| Compound | Case | Method | Remark | Result |
|---|---|---|---|---|
| a 5-atom Mo cluster on bare monoclinic ZrO2(-111) | lowest form found, unreacted with the surface | rev-vdW-DF2 | the same calculation in r2SCAN+rVV10 missed its lab check; rests on an intact structure that is metastable against reacting with the surface | energy released per atom when isolated adatoms aggregate into the cluster (positive if exothermic) 2.52 eV; energy to remove one atom from the cluster as an isolated adatom 2.99 eV |
| a 2-atom Mn cluster on α-cristobalite SiO2(101) with 2.4 OSiMe3 and 2.4 OH per nm² | lowest form found, unreacted with the surface | HSE06+D3(BJ)//r²SCAN+rVV10 | the same calculation in r2SCAN+rVV10 missed its lab check; an atom lies within the surface; may include a change of the surface itself; rests on an intact structure that is metastable against reacting with the surface | energy released per atom when isolated adatoms aggregate into the cluster (positive if exothermic) -0.12 eV; energy to remove one atom from the cluster as an isolated adatom -0.24 eV |
| 4-atom Zn cluster on the β-Si₃N₄(101̄0) surface with NH₂ and NH groups at 4.5 and 4.5 per nm², respectively | putative global minimum, unreacted with the surface | HSE06+D3(BJ)//r²SCAN+rVV10 | the same calculation in r2SCAN+rVV10 missed its lab check; may include a change of the surface itself | energy released per atom when isolated adatoms aggregate into the cluster (positive if exothermic) 0.17 eV; E_b = (E_slab + n E_atom − E_cluster/slab)/n 0.57 eV; ΔE of fission into supported clusters of size 2 and 2 0.45 eV |
| supported In_2 cluster on bare WC(0001), W-terminated | putative global minimum, unreacted with the surface | RPBE | the same calculation in r2SCAN+rVV10 missed its lab check | energy released per atom when isolated adatoms aggregate into the cluster (positive if exothermic) 0.11 eV; energy to remove one atom from the cluster as an isolated adatom 0.22 eV; E_b = (E_slab + n E_atom − E_cluster/slab)/n 2.41 eV |